Simulation summary

Calculations on monoclinic ordered In0.4Ga0.4Al0.2N (C2, monoclinic) with GGA-PBEsol yield a compression modulus of 167 GPa. With HISS, we obtain for the (001) surface of KCuS (Pnma) (15.5 Å film) a calculated electronic band gap of 2.81 eV. Calculations on the (110) surface of IrCo4Al5 (P4/mmm) (8.1 Å film) with HSE12s (remark: doubtful: it includes the strain energy of another functional's geometry) yield a surface energy γ of 2.37 J/m². Calculations on a substitutional Hf impurity at the Sr site (next to 8 Ag and 4 Zn) in orthorhombic Ag3Sr2Zn (Fmmm, orthorhombic) (site fraction 1/12) with HSE yield a ΔE_sub of 2.06 eV. Calculations on the (110) facet of tetragonal Hf2InPt2Sb (I-42d, tetragonal) (4.5 Å thick layer) with HSE yield an IP of 4.12 eV. With SevenNet-0 (machine-learned potential), we obtain for a neutral Sb vacancy defect in a sheet of F8MgSb2 (33-atom host supercell, chemical potentials taken from the elemental phases) an E_form of 5.27 eV. With HSE, we obtain for the (100) facet of orthorhombic I3K2Rb (Immm, orthorhombic) (10.0 Å thick layer) an EA of 1.63 eV. With HSE, we obtain for the (010) facet of monoclinic C2HfN2Nb3 (Cm, monoclinic) (4.6 Å thick layer) (remark: doubtful: it includes the strain energy of another functional's geometry) a surface energy γ of 3.06 J/m². With r²SCAN, we obtain for neutral interstitial O in tetragonal ordered Cd0.5Zn0.5O (I-42d, tetragonal) (32-atom host supercell, chemical potentials taken from the elemental phases) an E_form of 1.58 eV. Calculations on MgHgTe2 (I-42d) with GGA-PBEsol yield a formation enthalpy of -0.47 eV per atom. With rev-vdW-DF2, we obtain for cubic Ta (Im-3m, cubic) a mean density of states in a window of roughly ±0.4 eV centred on EF of 1.370 states/eV per atom. Calculations on the (110) facet of tetragonal Al2SSi (I-42d, tetragonal) (15.7 Å thick layer) with GGA-PBEsol yield a surface energy γ of 0.79 J/m². Calculations on a substitutional Sn impurity at the Bi site in rhombohedral Bi2CaLi2Na2 (R-3m, rhombohedral) (site fraction 1/8) with GGA-PBEsol yield a calculated max. energy gap near EF of 0.374 eV and a calculated energy gap between occupied and unoccupied states of 0.000 eV. Calculations on the (101) facet of tetragonal FeHf4Si (P4/mcc, tetragonal) (8.2 Å thick layer) with PET-OMat-S (machine-learned potential) yield a surface energy γ of 1.81 J/m². Calculations on the (110) facet of tetragonal PbSe2Sr (P4/mmm, tetragonal) (15.4 Å thick layer) with r2SCAN+SOC (remark: doubtful: it includes the strain energy of another functional's geometry) yield a surface energy γ of 0.22 J/m². With HSE12s, we obtain for the (11-20) surface of Y2RhZn6 (P-3m1) (8.4 Å film) (remark: doubtful: it includes the strain energy of another functional's geometry) a surface energy γ of 1.18 J/m². With HSE, we obtain for orthorhombic Au3BiSbSn (Cmcm, orthorhombic) a calculated electronic band gap of 0.00 eV. With SevenNet-l3i5 (machine-learned potential), we obtain for a neutral O interstitial in rhombohedral Cu3S3TaTe (R3m, rhombohedral) (32-atom host supercell, chemical potentials taken from the elemental phases) an E_form of -1.08 eV. Calculations on tetragonal Mg4NbRh5 (P4/mmm, tetragonal) with PET-OMAD-S (machine-learned potential) (remark: without LO-TO splitting) yield a highest phonon wavenumber at q = 0 (without LO–TO splitting) of 339 cm^-1. With r²SCAN, we obtain for Ag (Im-3m) a lattice constant a of 3.270 Å, a volumetric mass density of 10.24 g/cc, an average nearest-neighbour interatomic distance of 2.832 Å and a mean nearest-neighbour (NN) distance of silver for a coordination number of 8 of 2.832 Å. As measured, Ag (Fm-3m) has a density of 10.5 g/cm³ (bulk). With optB88-vdW, we obtain for a neutral S vacancy (site 4 of 4) in ZrNb2MoS8 (Imm2) (24-atom cell) (remark: doubtful: a missing or small moment may come from starting with too little spin, or none) a total spin moment per cell of 0.003 Bohr magnetons and a maximum site-projected spin moment of 0.001 Bohr magnetons. With SevenNet-0 (machine-learned potential), we obtain for a substitutional N impurity at the P site (site 3 of 3) in monoclinic ordered Ga0.875Al0.125P0.375As0.625 (Cm, monoclinic) (site fraction 1/6) a ΔE_sub of 1.38 eV. Calculations on a (100) film of HfTiV2O8 (about 10 Å thick (on the ordered crystal's own axes)) with HISS yield a magnetic moment per atom of 0.17 μB/atom. With HSEsol, we obtain for the (110) facet of tetragonal Au4Rh (I4/m, tetragonal) (13.5 Å thick layer) (remark: doubtful: it includes the strain energy of another functional's geometry) a surface energy γ of 1.48 J/m².